First-principles data

Compound & Space group & System & Functional & V$_{rel}$(pair) − ΣV_rel(isolated defects) [Å³] & Largest displacement among the host lattice atoms [Å] & C Bader charge [e] & Shortest carbon-ruthenium distance [Å] & O Bader charge [e] & Shortest oxygen-ruthenium distance [Å] \\
\hline
Ru & P63/mmc & C-O pair (interstitial C and interstitial O), 96-site supercell, 2.19 Å apart, sharing 3 host neighbours, C beside 6 Ru, O beside 4 Ru & r2SCAN meta-GGA & 0.4 & 0.42 & -0.77 & 1.91 & -0.94 & 1.82 \\